Simulation summary

Crystal; Space group; Case; Functional; Remark; Result
Cu substituting for Co at the coincidence interface of Si-terminated CoSi2(111) with Ru(0001); -; one solute atom per 0.86 nm², matched at 7:13 surface cells, rotated by 5.2°, Ru strained by 2% and 2%; RPBE; "the same calculation in r2SCAN missed its lab check; an idealized interface, with no sites tried inside the Ru; the conductor would break within itself first"; Rice-Wang change in the work of separation per solute atom (negative if embrittling) (solute on the Ru fracture surface) 0.96 eV
the reaction Co(CO)3(NO)* → Co(CO)2(NO)* + CO* on Co/Si-terminated CoSi(100) precovered with 20.5 Co per nm²; -; 1.17 nm² cell; rev-vdW-DF2; this method missed its lab check on clean surfaces' barriers; energy of the transition state relative to the gas-phase reactant -3.67 eV
first transition state (TS1) for NH2O⁻ attack on GeH2(OH)-SiH3 (a cluster representing SiGe) leading to Ge–Si bond rupture in water; -; "3 further explicit waters, etchant at 1 mol/L, associative path; at this point: Ge-O forms and H transfer"; B3LYP-D4/C-PCM; -; "Ge-Si distance (bond to the leaving group) 2.377 Å; magnitude of the imaginary frequency 673 cm-1; Ge-O distance (forming bond) 2.468 Å; angle between the forming bond and the bond to the leaving group 77 degrees"
the reaction Ir(C2H4)2(acac)(g) + 14 HCOOH(g) → Ir(s) + 23 CO(g) + 29/2 H2(g) + 7 H2O(g); -; acac: acetylacetonate; optB88-vdW//rev-vdW-DF2; this method missed its lab check, putting depositions too far uphill; "electronic reaction energy 23.60 eV; reaction free energy with each gas at 1 bar (200 °C) -0.43 eV; reaction free energy with each gas at 1 bar (300 °C) -4.55 eV; reaction free energy with each gas at 1 bar (400 °C) -8.69 eV"
OH-terminated m-HfO2(001) (7.6 bridging OH nm⁻²); -; "F atom (bonded to Mo; F-Mo 1.84 Å; one of 2 alike) of intact adsorbed MoF6, coverage 0.95 per nm²"; PBEsol ΔSCF on r2SCAN+rVV10 geometries; "not checked against measurements; at best metastable, as a reacted form is lower; less sure, as electrons probably drifted into a level that the hole pulls down"; core-level F 1s binding-energy shift (relative to F bonded to Mo in gaseous MoF6) -2.92 eV
InAs (indium monoarsenide); F-43m; under a constant hydrostatic tension of 2 GPa, in tension along [111], other stresses relaxed, stress and strain counted from the hydrostatic state; r2SCAN; -; stiffness of the softest long-wavelength acoustic wave (at 12.5% tensile strain) 13.1 GPa
zinc-blende cadmium(II) telluride; -; (Ag_Cd + P_Te) complex, charge +2, atom: Ag with 1 P at 2.33 Å and 1 Te at 2.59 Å, part of the defect; r2SCAN; -; Bader charge of Ag (ground state) 0.04 e
otherwise clean Si(001)-2×1 with one C atom in the nearest like top site not bonded to the site; -; "reaction PH2* → PH* + H* (decomposition of an adsorbed fragment; the group's H moves to a surface Si atom that is two bonds from its site) at the two atoms of one dimer (Si-PH2 and Si-H), 2.36 nm² cell"; RPBE//r2SCAN+rVV10; "r2SCAN+rVV10 missed its lab check on barriers; a bare dimer is flat rather than buckled in some state"; "activation barrier 1.07 eV; reverse barrier 0.68 eV"
wurtzite gallium mononitride; P6_3mc; (F_N + Zn_Ga) complex, charge 0, spin 1/2, about C1 symmetry, nucleus: F with 2 Ga at 1.98 to 1.99 Å and 1 Zn at 2.20 Å, part of the defect, 2.64 Å from the atom with the most spin; PBEsol on HSE06 geometries; "this charge is never the stable one; in a test radical the isotropic part was over 25% off the all-electron value"; "isotropic ¹⁹F hyperfine coupling a 1237 MHz; axial ¹⁹F hyperfine coupling b (A∥ = a + 2b) 79.0 MHz"
α-cristobalite SiO2(101) with 4.9 single silanols per nm²; -; band of the N-H stretch of NH bonded to Hf and N (one mode per cell) at the reacting site after the step O-HfCl3* + Me2NNH2 → O-HfCl2(NHNMe2)* + HCl (earlier: HfCl4 binds at O-H and loses Cl as HCl), 1.6 nm² cell; r2SCAN+rVV10; "such values missed their lab check in r2SCAN+rVV10; the product may have lower forms"; "harmonic wavenumber 3491 cm-1; anharmonic wavenumber (Morse estimate) 3323 cm-1; harmonic wavenumber with D in place of H 2559 cm-1"
the gas-phase reaction Al(CH3)3 + Si(OH)3(Si(OH)3) → Al(Si(OH)3)(CH3)2 + Si(OH)3(CH3); -; "second reactant: a molecular model of an oxygen vacancy, which is an Si-Si bond; surface modeled: silica"; transition-state theory with Eckart tunneling on PBE0-D3(BJ)//ωB97X-D3(BJ); "not checked against measurements; the pair has a much lower bound form, so the molecule may stay on the site instead; another of the model's groups binds in the highest saddle, which may lie too low"; "log10 of the rate constant in cm³ molecule⁻¹ s⁻¹ (100 °C, high-pressure limit) -21.7; log10 of the rate constant in cm³ molecule⁻¹ s⁻¹ (200 °C, high-pressure limit) -20.7; log10 of the rate constant in cm³ molecule⁻¹ s⁻¹ (300 °C, high-pressure limit) -20.1; log10 of the rate constant in cm³ molecule⁻¹ s⁻¹ (400 °C, high-pressure limit) -19.6"
Hf0.5Zr0.5O2 with the monoclinic P21/c structure and 6.25% cationic substitution by Sn; -; clamped to the polar phase's (001) plane at +2% biaxial strain, in its own lowest orientation, one quasi-random Hf15Zr15Sn2O64 cell; LDA; not checked against measurements; energy relative to the polar Pca21 film -70.4 meV per formula unit